Within r2SCAN+U, V₃ZnO₈ [No. 45] is found to have a one-dimensional rms displacement of Zn atoms at 298 K of 0.086 Å, a one-dimensional rms displacement of V atoms at 298 K of 0.069 Å and a one-dimensional rms displacement of O atoms at 298 K of 0.098 Å.
V₂Cr₂MgS₈ [No. 44] was studied in DFT (r2SCAN), where its one-dimensional rms displacement of Mg atoms at 298 K equals 0.100 Å, its one-dimensional rms displacement of Cr atoms at 298 K equals 0.093 Å, its one-dimensional rms displacement of V atoms at 298 K equals 0.106 Å and its one-dimensional rms displacement of S atoms at 298 K equals 0.095 Å.